- amorphous As2Se3, reaction Se-Se + HCl → Se-Cl + H-Se of one molecule with one Se-Se bond, at one 2.36 Å bond picked for a low transition state, with the attacked Se bonded to 1 Se and 1 As, and the leaving Se to 1 Se and 1 As at an angle of 99° to the bond: PBE0-D3(BJ) on r²SCAN+rVV10 geometries (remark: a learned potential made the glass) calculated Γ-point band gap of the cell before the molecule is introduced 2.72 eV, calculated HOMO–LUMO gap of the reactant-complex cell at Γ 2.66 eV, calculated zone-centre energy gap of the cell at the product geometry 2.66 eV
- amorphous phase of Al3O3N, reaction Al-O + HCl → Al-Cl + H-O of one molecule with one Al-O bond, one representative bond, length 1.83 Å, reacting Al center with 4 O and 1 N neighbors, departing O with 3 Al at 114° and 129° relative to the bond: PBE0-D3(BJ) on r²SCAN+rVV10 geometries (remark: a learned potential made the glass; the molecule falls apart with no barrier; the attacked bond doesn't fully break) calculated zone-centre energy gap of the cell at the product geometry 5.75 eV
- amorphous phase of CaMgSi2O6, reaction Ca-O + NH3 → Ca-NH2 + H-O of one molecule with one Ca-O bond, representative site with a 2.36 Å Ca–O bond, target Ca bound to 6 O, leaving O bound to 1 Si, 1 Mg and 1 Ca inclined at 104° and 129° to the bond: PBE0-D3(BJ) on r²SCAN+rVV10 geometries (remark: a learned potential made the glass) calculated Γ-point band gap of the cell before the molecule is introduced 6.39 eV, calculated HOMO–LUMO gap of the reactant-complex cell at Γ 6.44 eV
- amorphous phase of Ta2O5, reaction Ta-O + HBr → Ta-Br + H-O of one molecule with one Ta-O bond, a single typical 1.9 Å bond between the attacked Ta (bound to 6 O) and the leaving O (bound to 3 Ta, angles to the bond 125° and 140°): r²SCAN+rVV10 (remark: a learned potential made the glass) calculated Γ-point band gap of the cell before the molecule is introduced 3.69 eV
- amorphous phase of SrTiO3, reaction Sr-O + H2 → Sr-H + H-O of one molecule with one Sr-O bond, single 2.54 Å bond chosen for low ETS, 7 O around the attacked Sr, 1 Ti and 3 Sr around the leaving O, whose other bonds make 100°, 104° and 146° with this one: PBE0-D3(BJ) on r²SCAN+rVV10 geometries (remark: a learned potential made the glass) calculated Γ-point band gap of the cell before the molecule is introduced 5.65 eV, calculated HOMO–LUMO gap of the reactant-complex cell at Γ 5.66 eV
- amorphous phase of In2O3, reaction In-O + HCl → In-Cl + H-O of one molecule with one In-O bond, one typical site: 2.24 Å bond, attacked In with 6 O neighbors, leaving O with 4 In neighbors, angles to the bond 90°, 110° and 167°: PBE0-D3(BJ) on r²SCAN+rVV10 geometries (remark: a learned potential made the glass; the molecule falls apart with no barrier) calculated zone-centre energy gap of the cell at the product geometry 2.96 eV
- amorphous phase of Si2N2O, reaction Si-N + HCl → Si-Cl + H-N of one molecule with one Si-N bond, one representative 1.76 Å bond, attacked Si coordinated by 1 O and 3 N, leaving N by 3 Si at 134° and 139° to that bond: PBE0-D3(BJ) on r²SCAN+rVV10 geometries (remark: a learned potential made the glass) calculated Γ-point band gap of the cell before the molecule is introduced 5.91 eV, calculated HOMO–LUMO gap of the reactant-complex cell at Γ 5.82 eV, calculated supercell bandgap at the Γ point in the transition state 5.77 eV, calculated zone-centre energy gap of the cell at the product geometry 5.88 eV
- amorphous phase of InGaZnO4, reaction Zn-O + HBr → Zn-Br + H-O of one molecule with one Zn-O bond, one site picked for a low TS, d(Zn–O) = 1.92 Å, CN(attacked Zn) = 4 O, CN(leaving O) = 2 Ga + 1 Zn, angles to the bond at O = 122°, 123°: PBE0-D3(BJ) on r²SCAN+rVV10 geometries (remark: a learned potential made the glass; the molecule falls apart with no barrier; the attacked bond doesn't fully break) calculated zone-centre energy gap of the cell at the product geometry 3.25 eV
- amorphous TeO2, reaction Te-O + HF → Te-F + H-O of one molecule with one Te-O bond, at one 1.99 Å bond picked as typical, with the attacked Te bonded to 4 O, and the leaving O to 2 Te at an angle of 126° to the bond: r²SCAN+rVV10 (remark: a learned potential made the glass; the molecule splits at another bond first; the attacked bond doesn't fully break) calculated zone-centre energy gap of the cell at the product geometry 2.58 eV
- amorphous hydrogenated silicon carbide (a-SiC:H) containing 42 at.% hydrogen (Si40C44H60 model), reaction Si-Si + CH3OH → Si-OCH3 + H-Si of one molecule with one Si-Si bond, one typical site, d(Si–Si) = 2.47 Å, attacked Si bound to 3 C + 1 Si, leaving Si to 3 C + 1 Si, ∠(attacked–leaving–neighbor) = 101°, 110°, 119°: PBE0-D3(BJ) on r²SCAN+rVV10 geometries (remark: the glass is a bond-switching model) calculated Γ-point band gap of the cell before the molecule is introduced 4.67 eV, calculated HOMO–LUMO gap of the reactant-complex cell at Γ 4.72 eV, calculated supercell bandgap at the Γ point in the transition state 4.32 eV, calculated zone-centre energy gap of the cell at the product geometry 4.76 eV
- amorphous phase of Nb2O5, reaction Nb-O + H2 → Nb-H + H-O of one molecule with one Nb-O bond, at one 1.88 Å bond selected for low transition-state and product energies, attacked Nb coordinated by 5 O, leaving O by 2 Nb, Nb–O–Nb angle 99°: PBE0-D3(BJ) on r²SCAN+rVV10 geometries (remark: a learned potential made the glass; reducing the cations instead may be far more favourable; the attacked bond doesn't fully break) calculated supercell bandgap at the Γ point in the transition state 4.82 eV, calculated zone-centre energy gap of the cell at the product geometry 4.83 eV
- amorphous LaAlO3, reaction Al-O + HF → Al-F + H-O of one molecule with one Al-O bond, at one 1.77 Å bond picked as typical, with the attacked Al bonded to 4 O, and the leaving O to 1 Al and 3 La at angles of 98°, 101° and 139° to the bond: PBE0-D3(BJ) on r²SCAN+rVV10 geometries (remark: a learned potential made the glass) calculated Γ-point band gap of the cell before the molecule is introduced 6.00 eV
- a-SiOₓ (x = 1.75, Si40O70 model), reaction Si-O + H2 → Si-H + H-O of one molecule with one Si-O bond, for a representative 1.63 Å Si–O bond, attacked Si coordinated by 3 O and 1 Si, leaving O by 2 Si, Si–O–Si angle 144°: PBE0-D3(BJ) on r²SCAN+rVV10 geometries (remark: the glass is a bond-switching model) calculated Γ-point band gap of the cell before the molecule is introduced 6.75 eV, calculated HOMO–LUMO gap of the reactant-complex cell at Γ 6.74 eV, calculated supercell bandgap at the Γ point in the transition state 6.37 eV, calculated zone-centre energy gap of the cell at the product geometry 6.74 eV
- amorphous phase of Ta3N5, reaction Ta-N + CH3OH → Ta-OCH3 + H-N of one molecule with one Ta-N bond, one typical site: 2.09 Å bond, attacked Ta with 5 N neighbors, leaving N with 4 Ta neighbors, angles to the bond 97°, 99° and 148°: PBE0-D3(BJ) on r²SCAN+rVV10 geometries (remark: a learned potential made the glass; the molecule splits at another bond first; the attacked bond doesn't fully break) calculated zone-centre energy gap of the cell at the product geometry 2.98 eV
- SiOCN glass (H atomic fraction 11%, model stoichiometry Si40O40N18C10H14), reaction Si-O + HBr → Si-Br + H-O of one molecule with one Si-O bond, attack at the Si of one SiO3N1 unit, 1.62 Å bond taken as typical, leaving O shared by 2 Si with a bridging angle of 120°: PBE0-D3(BJ) on r²SCAN+rVV10 geometries (remark: the glass is a bond-switching model; the highest of 2 saddles; the attacked bond doesn't fully break; the search may have missed a lower form) calculated supercell bandgap at the Γ point in the transition state 6.55 eV
- B- and P-doped silica glass with B:P:Si = 3:2:14 (simulated as Si28B6P4O75), reaction Si-O + HBr → Si-Br + H-O of one molecule with one Si-O bond, at a typical Si–O–Si linkage of 142°, breaking bond 1.62 Å, target Si bonded to 4 O, leaving O to 2 Si: PBE0-D3(BJ) on r²SCAN+rVV10 geometries (remark: the glass is a bond-switching model; the attacked bond doesn't fully break) calculated supercell bandgap at the Γ point in the transition state 4.96 eV, calculated zone-centre energy gap of the cell at the product geometry 6.30 eV
- amorphous phase of TiSi2O6, reaction Ti-O + NH3 → Ti-NH2 + H-O of one molecule with one Ti-O bond, one site chosen for a low-lying TS, d(Ti–O) = 1.82 Å, ∠Ti–O–Ti = 131°, 4 O on the attacked Ti, 2 Ti on the leaving O: PBE0-D3(BJ) on r²SCAN+rVV10 geometries (remark: a learned potential made the glass; a higher saddle may lie on the way) calculated supercell bandgap at the Γ point in the transition state 5.18 eV
- SiBCN glass (H atomic fraction 8%, model stoichiometry Si28B24N54C8H10), reaction Si-N + HBr → Si-Br + H-N of one molecule with one Si-N bond, single site selected for low ETS, d(Si–N) = 1.78 Å, attacked Si bonded to 3 N + 1 C, leaving N to 3 Si, ∠Si–N–Si = 107° and 119° from this bond: PBE0-D3(BJ) on r²SCAN+rVV10 geometries (remark: the glass is a bond-switching model; this glass's gap and easiest reactions may be those of defects; the molecule splits at another bond first; the attacked bond doesn't fully break) calculated zone-centre energy gap of the cell at the product geometry 4.52 eV
- amorphous phase of Zn2SiO4, reaction Zn-O + H2 → Zn-H + H-O of one molecule with one Zn-O bond, one site picked for a low TS, d(Zn–O) = 3.4 Å, CN(attacked Zn) = 3 O, CN(leaving O) = 1 Si + 1 Zn, angles to the bond at O = 107°, 120°: PBE0-D3(BJ) on r²SCAN+rVV10 geometries (remark: a learned potential made the glass; reducing the cations instead may be far more favourable; the attacked bond doesn't fully break) calculated supercell bandgap at the Γ point in the transition state 4.86 eV, calculated zone-centre energy gap of the cell at the product geometry 4.86 eV
- amorphous ZnSnO3, reaction Sn-O + HF → Sn-F + H-O of one molecule with one Sn-O bond, at one 2.05 Å bond picked for a low transition state, with the attacked Sn bonded to 6 O, and the leaving O to 3 Sn at angles of 109° and 144° to the bond: PBE0-D3(BJ) on r²SCAN+rVV10 geometries (remark: a learned potential made the glass) calculated Γ-point band gap of the cell before the molecule is introduced 3.16 eV, calculated HOMO–LUMO gap of the reactant-complex cell at Γ 3.16 eV
- amorphous phase of MgSiO3, reaction Si-O + H2 → Si-H + H-O of one molecule with one Si-O bond, for one 1.56 Å Si–O bond chosen for a low-energy transition state, attacked Si bonded to 4 O, leaving O bonded to 1 Si and 1 Mg with a bond angle of 144°: PBE0-D3(BJ) on r²SCAN+rVV10 geometries (remark: a learned potential made the glass; the attacked bond doesn't fully break) calculated supercell bandgap at the Γ point in the transition state 5.02 eV, calculated zone-centre energy gap of the cell at the product geometry 5.78 eV